Task: estimate the hybrid DFT (HSE06) result for NiCo$_{10}$Fe (space group Pmm2, no. 25) (at 10 GPa).
Answer: net moment 1.86 μB per atom

Task: estimate the r2SCAN+D3(BJ) result for β-oxygen (space group R$\bar{3}$m, no. 166) (-2% biaxial strain in the (0001) plane).
Answer: net moment 1.00 μB per atom

Task: estimate the DFT (r2SCAN) result for RhCs$_2$Cl$_4$IBr (space group I4mm, no. 107).
Answer: net moment 0.11 μB per atom

Q: What does DFT (r2SCAN) give for Ni$_3$PdFe$_3$Mn (space group Imm2, no. 44)?
A: The net moment is 1.83 μB per atom.

Task: estimate the r2SCAN+D3(BJ) result for TiBrI$_2$ (space group Ama2, no. 40).
Answer: net moment 0.25 μB per atom

Task: estimate the r2SCAN+rVV10 result for Co4AgCu (space group Amm2).
Answer: net moment 1.27 μB per atom

Task: estimate the HISS result for CoHgC$_4$N$_4$Se$_4$ (space group I$\bar{4}$, no. 82) (-1.6% biaxial strain in the (001) plane).
Answer: net moment 0.21 μB per atom

Q: What does MVS give for IrZnF$_6$ (space group P$\bar{3}$1c, no. 163)?
A: The net moment is 0.12 μB per atom.

Task: estimate the DFT (r2SCAN) result for Co3Ni2Cu (space group P3m1).
Answer: net moment 1.11 μB per atom

Q: What does hybrid DFT (HSE06) give for FeCoB2 (space group P21/m) (P21/m order with 40% unlike pairs)?
A: The net moment is 0.73 μB per atom.

Q: What does hybrid DFT (HSE06) give for NbAu2Co (space group P4/mmm) (remark: doubtful: the cell isn't fully relaxed)?
A: The net moment is 0.58 μB per atom.

Task: estimate the DFT (r2SCAN) result for AlTaCo$_2$ (space group P4/mmm, no. 123) (on the lattice of Ti2TaAl).
Answer: net moment 0.54 μB per atom
As measured, unstrained AlTaCo2 (L2_1, Fm-3m) has a saturation moment per atom of 0.375 μB.

Q: What does hybrid DFT (HSE06) give for Ba2CoF6 (space group I4/mmm)?
A: The net moment is 0.33 μB per atom.

Task: estimate the CAM-B3LYP result for InMoMg$_2$O$_6$ (space group R3, no. 146) (+1% biaxial strain in the (0001) plane).
Answer: net moment 0.10 μB per atom

Q: What does DFT (LDA) give for Co$_5$Ti$_3$ (space group Cmmm, no. 65) (+1% uniaxial strain along [001])?
A: The net moment is 0.00 μB per atom.

Q: What does DFT (r2SCAN) give for MnZr$_5$Sb$_3$ (space group P6$_3$/mcm, no. 193) (spins alternating (0001) planes)?
A: The net moment is 0.00 μB per atom.